hydroxylated (0001) surface of α-Al$_{2}$O$_{3}$ at a bridging OH coverage of 15.3 nm⁻², band of the bend of OH bonded to two Al (the higher in wavenumber of 2 such; one mode per cell) at the reacting site after the step O-H* + Ru(EtCp)2 → O-Ru(EtCp)* + EtCpH, cell area 1.4 nm² by rev-vdW-DF2 (remark: such values missed their lab check in r2SCAN+rVV10; the product may have lower forms; less sure, as it couples to atoms that were held) → harmonic wavenumber 782 cm⁻¹
near-interfacial V_O defect with one N atom added, a-Al$_{2}$O$_{3}$ on a-InGaZnO$_{4}$, z = 1.2 Å into amorphous Al$_{2}$O$_{3}$, with z = 0 at interface 1 by HISS (remark: one site in one model; shallow levels aren't counted; the passivant doesn't stay bonded at the defect; includes a wider rearrangement of the stack; a more oxidized form may be more stable; its depth differs with its charge) → preferred charge state for a Fermi level at the valence band top of amorphous InGaZnO$_{4}$ 5 e
gas-phase dissociation V(SiMe3)Cl3 → VCl3 + SiMe3 by r2SCAN-D4//ωB97X-D3(BJ) (remark: not checked against measurements) → bond cleavage energy at 0 K 1.75 eV
non-crystalline In–Ga–Zn oxide with [In]:[Ga]:[Zn] = 1:1:4, In atom (bonded to 5 O; 3.89 Å from the defect) at an O vacancy holding one H (charge -1; as H on metal; the missing O was bonded to 1 Ga and 2 Zn; nearest metals Ga at 1.6 Å, Zn at 1.7 Å, Zn at 2.3 Å, Zn at 3.1 Å and Zn at 3.2 Å) by r²SCAN (remark: not checked against measurements; a learned potential made the glass; metals trap two of the electrons, and in HSE06 such forms are almost never as stable as charge +1; without the cell's charged background, about 0.2 eV higher per unit of positive charge; with the core hole its sign may differ) → initial-state In 1s core-level shift (CLS) from the mean In binding energy in the defect-free film -0.16 eV, ΔE$_{B}$(In 1s, initial state) with respect to the same site in the defect-free cell 0.05 eV
α-quartz silicon dioxide (P3$_{2}$21), O monovacancy neighboring a Zr dopant on a Si site, net spin moment: 0 μB for charge 0, 1 μB for charge -1 by HSE06 (remark: such values missed their lab check) → full width at half maximum of the emission band at 0 K for hole capture at charge -1 0.61 eV
titania (P4$_{2}$/mnm), rutile-type, (110)[001] shear, all other stress components relaxed by r²SCAN (remark: past the first instability in r2SCAN) → interatomic distance of the most elongated Ti-O neighbor pair at 24.5% applied shear strain 2.153 angstrom, interatomic distance of the most elongated Ti-O neighbor pair at 26.2% applied shear strain 2.188 angstrom, interatomic distance of the most elongated Ti-O neighbor pair at 28% applied shear strain 2.228 angstrom
zirconium monocarbide (Fm$\bar{3}$m), (111)[11$\bar{2}$] shear loading, all other σ$_{ij}$ = 0 by r²SCAN (remark: this method missed its lab check; in r2SCAN an instability sets in before the peak) → ideal shear strength (ISS) taken as the first peak in true stress 49.9 GPa, ideal-strength-to-shear-modulus ratio 0.286
wet-etch step in which HF, together with HCl, breaks the Si-O bond of Si(OH)$_{2}$F-OH in water, reactants plus 3 explicit H2O, preformed etchant complex conc. 1 M, associative mechanism by r2SCAN-D4/SMD//B3LYP-D4 (remark: this method missed its lab check; the change with temperature is unreliable) → lg(k/s⁻¹) per bond from Eyring theory at 80 °C and c(preassociated etchant) = 1 mol/L 5.3
the gas-phase protolysis GeHI3 + HI → GeI4 + H2 by ωB97M-V//ωB97X-D3(BJ) → molar reaction enthalpy Δ$_{r}$H at T = 298 K -59.2 kJ mol⁻¹, reaction free energy ΔG at 100 °C and 1 bar -42.1 kJ mol⁻¹, reaction free energy ΔG at 200 °C and 1 bar -37.2 kJ mol⁻¹, reaction free energy ΔG at 300 °C and 1 bar -32.4 kJ mol⁻¹, reaction free energy ΔG at 400 °C and 1 bar -27.6 kJ mol⁻¹
WF$_{6}$ on clean diamond(100) with an (2×1) reconstruction of unbuckled dimers, molecular adsorbate, areal density 0.99 nm⁻² by r2SCAN+rVV10 (remark: a lower magnetic state wasn't used; at best metastable, as a reacted form is lower in r2SCAN+rVV10) → surface deformation energy 0.00 eV, distortion energy of the adsorbate, E$_{dist}$,ads 0.00 eV, interaction energy of the deformed adsorbate and surface -0.41 eV, E$_{c}$^nl contribution to E$_{ads}$ -0.30 eV
interstitial Cl in amorphous In-Ga oxide (In:Ga = 1:1) by DD-PBE0 (remark: a learned potential made the glass; not checked against measurements; a lower hop is often missed; one hop doesn't show how mobile it is) → σ(E$_{a}$) over sites, lowest single hop of Cl, q = -1 0.66 eV
non-crystalline In–Ga–Zn oxide with [In]:[Ga]:[Zn] = 1:4:1, O atom (neighbours Zn at 1.89 Å (which has 4 O), In at 2.01 Å (5 O), In at 2.12 Å (6 O)), defect-free, melt-quenched sample 5 by HSE06 ΔSCF on r2SCAN geometries (remark: not checked against measurements; a learned potential made the glass) → ΔE$_{B}$(O 1s) with respect to the pristine-film O average -0.51 eV
4H-carborundum (P6$_{3}$mc), Cu dopant on a Si site, 4H crystal, h site of the Si sublattice, uncharged defect, spin 2S = 3 by PBEsol (partly with r2SCAN force constants) + T-matrix (remark: not checked against measurements; leaves out scattering by the defect's spin or reorientation; from a small supercell, whose images affect the defect strongly) → f$_{res}$,min from the phonon scattering phase shifts, sharp or broad resonance 5.0 THz
diamond (Fd-3m) with 1.56% of the C atoms replaced by Si (2.8×10²¹ cm⁻³), periodic charge-neutral doping, pristine r2SCAN lattice constants, SOC not included by LAK on r2SCAN geometries (remark: not checked against measurements) → electron–dopant coupling strength (RMS matrix element × cell volume, Δk = 0.88 Å⁻¹, 0.00 eV from the CB edge) 25 eV Å³
defect-free N site near the interface of Si$_{4}$O$_{5}$N$_{2}$ on the Si(001) substrate, 0.6 Å into the Si from interface 1, total charge +1, reaction: H in a bond of the channel → H on the interface's N by r²SCAN (remark: one path at one site in one model; the products have a lower arrangement; only H's modes are counted; not checked against measurements) → zero-point energy correction to the forward activation energy, with hydrogen -0.070 eV, forward-barrier shift from zero-point motion with deuterium -0.049 eV, zero-point contribution to the barrier of the back reaction with hydrogen -0.193 eV, zero-point contribution to the barrier of the back reaction with deuterium -0.136 eV, ZPE(final state) − ZPE(initial state), H isotope 0.123 eV, ZPE(final state) − ZPE(initial state), D isotope 0.087 eV
H-terminated Ge(111) (one H per surface Ge atom), etch step (*Ge)Ge(OH)3 + HF(g) → *GeH + GeF(OH)3(g) (HF breaking the last Ge-Ge back bond; once the site has reacted with 2 H2O), 1.25 nm² surface cell by transition-state theory on r2SCAN+rVV10 (remark: this method missed its lab check on barriers) → log10 reaction rate (s⁻¹ per free site, from gas, 1 Torr, 25 °C) -18.4, log10 reaction rate (s⁻¹ per free site, from gas, 1 Torr, 250 °C) -9.5, log10 reaction rate (s⁻¹ per free site, from gas, 1 Torr, 600 °C) -4.6, log10 of the elementary-step rate constant in s⁻¹ from the adsorbed state at T = 25 °C -17.0, log10 of the elementary-step rate constant in s⁻¹ from the adsorbed state at T = 250 °C -4.4, log10 of the elementary-step rate constant in s⁻¹ from the adsorbed state at T = 600 °C 2.4